Calculated properties

Formula; Space group; Method; V/N [Å3/atom]
HgMg7Se6Te2; Amm2, #38; DFT-LDA; 27.5